Calculated properties

reactant complex of the gas-phase addition WO2Cl2 + SiCl(CH3)3 → WO(Si(CH3)3(O))Cl3, S = 0 by ωB97X-D3(BJ) → r_Si–Cl (bond cleaved in the reaction) 2.12 Å, Si-Cl MBO (bond broken on reaction) 0.91, d(W–Cl) for the bond formed by the reaction 3.00 Å, Mayer bond order (MBO) of the W–Cl bond created during the reaction 0.21, d(Si–O) for the bond formed by the reaction 3.41 Å, Mayer bond order (MBO) of the Si–O bond created during the reaction 0.00
gas-phase formation of SiHClI$_{2}$ and TiHCl$_{3}$ from SiH$_{2}$I$_{2}$ and TiCl$_{4}$ via ligand exchange by ωB97X-D3(BJ) → d(Si–Cl) of the new bond in the first product 2.03 Å, Mayer bond order of the new Si-Cl bond in the first product 1.21, Hirshfeld partial charge on the Si atom of the first product 0.25 e, length of the newly formed Ti–H bond in the second product 1.65 Å, second-product Mayer bond order for the newly created Ti–H bond 0.97, Ti Hirshfeld charge (product 2) 0.44 e